According to ωB97M-V//PBE0-D3(BJ), the gas-phase reaction B(NEtMe)3 → BH(NEtMe)2 + MeN=CHMe (remark: not checked against measurements) has a one-step enthalpic barrier at 298 K of 283.4 kJ/mol, a single-step Gibbs free energy barrier at 298 K and 1 bar of 280 kJ/mol, a single-step Gibbs free energy barrier at 500 K and 1 bar of 277 kJ/mol and a single-step Gibbs free energy barrier at 700 K and 1 bar of 275 kJ/mol.